First-principles data

[PBEsol] SrLaRu2Ge2 in P4mm, Ga-for-Ge substitution (Ga_Ge) (site 1 of 2), 1 in 8: substitution energy = 0.6 eV
[r2SCAN] Ag2HgSiS4 in Pmn2_1, In-for-Hg substitution (In_Hg), 1 in 4: substitution energy = -0.1 eV
[TM] Mg2InPN4 in Pmn2_1, Ge-for-In substitution (Ge_In), 1 in 8 (remark: doubtful: it includes the strain energy of another functional's geometry): substitution energy = 1.0 eV
[r2SCAN+rVV10] Ag2CdSiS3Se in Cm, I substituting for Se, 1 in 4 (remark: doubtful: it includes the strain energy of another functional's geometry): substitution energy = 1.4 eV
[HSE06] MgZn5SeTe5 in P1, Ga-for-Zn substitution (Ga_Zn) (site 1 of 5), 1 in 10 (remark: doubtful: it includes the strain energy of another functional's geometry): substitution energy = 1.4 eV
[optPBE-vdW] InGa4P2Sb3 in Cm, Pb substituting for Ga (next to 1 P and 3 Sb), 1 in 12 (remark: doubtful: it includes the strain energy of another functional's geometry): substitution energy = 1.4 eV
[r2SCAN+rVV10] YSc2Pt9 in P4/mmm, Mn-for-Sc substitution (Mn_Sc), 1 in 4: substitution energy = 2.6 eV
[r2SCAN] Mg2Cd4S5Se in Cm, Al-for-Cd substitution (Al_Cd) (site 2 of 4), 1 in 12: substitution energy = 0.5 eV